Computed values

Task: estimate the PBE result for MoTi2N3 in P-3m1 (remark: without LO-TO splitting).
Answer: maximum zone-center phonon frequency (no LO-TO splitting) 580 cm^-1

Task: estimate the MACE-MPA-0 (machine-learned potential) result for cubic Co8CN in #225 (remark: without LO-TO splitting).
Answer: maximum zone-center phonon frequency (no LO-TO splitting) 590 cm^-1

Task: estimate the PBEsol result for tetragonal Ru2ThSi2 in #139 (remark: without LO-TO splitting).
Answer: maximum zone-center phonon frequency (no LO-TO splitting) 394 cm^-1

Q: What does LDA give for Ba2ZrSnO6 in Fm-3m (remark: without LO-TO splitting)?
A: The maximum zone-center phonon frequency (no LO-TO splitting) is 786 cm^-1.